Computed values

Ni diffusion along the (10-12)[1-210] symmetric tilt grain boundary in hcp Ru by RPBE (remark: the same calculation in r2SCAN missed its lab check; may depend on the cell's width) → E<sub>m</sub>(Ni_i) along [10-1-1], interstitial or interstitialcy 2.26 eV